Task: estimate the PET-OMat-S (machine-learned potential) result for Rh3Ni in P63/mmc.
Answer: energy of formation 0.06 eV/atom

Task: estimate the r²SCAN result for MoSnS$_{2}$Se$_{2}$ in No. 12 (remark: doubtful: it includes the strain energy of another functional's geometry).
Answer: energy of formation -0.44 eV/atom

Task: estimate the r²SCAN result for RbSrRhF$_{6}$ in No. 216.
Answer: energy of formation -2.88 eV/atom

Task: estimate the vdW-DF-C09 result for Co$_{3}$AuSn$_{6}$ in No. 166 (remark: doubtful: it includes the strain energy of another functional's geometry).
Answer: energy of formation -0.01 eV/atom